Simulation summary

crystal & space group & case & method & remark & result \\
\hline
In3GaAlSb5 & Imm2 & neutral V_In (site 2 of 3), 30-atom cell, from the pure elements & HSE06 hybrid DFT & doubtful: it includes the strain energy of another functional's geometry & formation energy 3.30 eV \\
Ta4PtNi (101) & P4/mcc & 7.8 Å film & r²SCAN+rVV10 & - & density of states within about 0.2 eV of the Fermi level 0.858 states/eV per atom \\
LaIrAl2 (11-20) & R3m & 10.9 Å film & vdW-DF & - & work function 3.40 eV \\
PtTe5 (100) & P2/m & 5.1 Å film & DFT-LDA & - & density of states within about 0.2 eV of the Fermi level 0.587 states/eV per atom \\
Sn4PtS9Se & Cm & 2D form, 2 layers & r²SCAN+D3(BJ)+SOC & doubtful & ionization energy 6.78 eV \\
CsAcS2 & R3m & - & PET-MAD-S 1.6 (machine-learned potential) & - & shear modulus (Hill average) 19.16 GPa; Young's modulus (Hill average) 48.71 GPa; elastic constant C11 67.96 GPa; elastic constant C12 26.21 GPa; elastic constant C13 16.00 GPa; elastic constant C33 67.74 GPa \\
CsCl-type CsH & Pm-3m & (110) surface, 15.8 Å film & DFT-LDA & doubtful: it includes the strain energy of another functional's geometry & surface energy 0.25 J/m2 \\
SrCaMgAsSb (100) & Cmc21 & 9.0 Å film & GGA-PBEsol & - & surface energy 0.88 J/m2 \\
Sc2SiTe & R-3m & (10-10) surface, 4.5 Å film & DFT-LDA & - & work function 4.11 eV \\
Nb5Te4 & I4/m & Sc_Nb (7-fold site), 1 in 15 & r2SCAN meta-GGA & - & substitution energy -2.07 eV \\
Mg5Zn (10-10) & R32 & 7.7 Å film & r2SCAN meta-GGA & - & density of states within about 0.2 eV of the Fermi level 0.401 states/eV per atom \\
scandium tantalate & P2/m & neutral V_Ta, 24-atom cell & r²SCAN-L & doubtful: the cell, or its vacuum, may be too small for this result & net spin moment of the cell 3 μB; largest spin moment on one atom 0.783 μB \\